First-principles data

Compound; System; Theory; Remark; Result
H-terminated Si(100)-(2×1) (one H per dimer atom); "etch step (*Si)2(*SiH)CH + HCl(g) → (*Si)2CH2 + *SiHCl (HCl breaking the C-Si dimer bond; C in place of the reacting Si atom), lateral cell size: 1.18 nm²"; HSE06-D3(BJ)//r2SCAN+rVV10 with a ωB97M-V cluster correction; not checked against measurements; "E_ads of the reactant (negative if bound) -0.27 eV; energy change on forming the product from the separated reactants -1.84 eV"
hydroxylated α-cristobalite SiO2(101) surface with a single-silanol density of 4.9 OH/nm²; "etch step (*NH)(*O)2SiF + HF(g) → (*O)2SiF2···*NH2 (HF adding across the Si-N back bond; NH in place of one of the site's O neighbours), in-plane supercell area: 1.63 nm2"; RPBE//r2SCAN+rVV10; not checked against measurements; "reactant adsorption energy before reaction (negative means binding) -0.26 eV; energy of the product relative to the separated reactants 0.14 eV; best-site reaction energy, ΔE_r, with the separated reactants as the zero of energy 0.01 eV"